The band of the Si-O stretch of OH bonded to Si (the lower in wavenumber of 2 such; one mode per cell) at the reacting site before the step O-Mo(NMe2)3* → O-MoH(NMe2)2* + MeN=CH2 (earlier: Mo(NMe2)4 binds at O-H and loses NMe2 as HNMe2) on hydroxylated α-cristobalite SiO₂(101) (single silanols, 4.9 OH/nm²) (lateral cell size 1.6 nm²) was studied in rev-vdW-DF2 (remark: not checked against measurements), where its I_IR per cell (E ⊥ surface) equals 18 km/mol.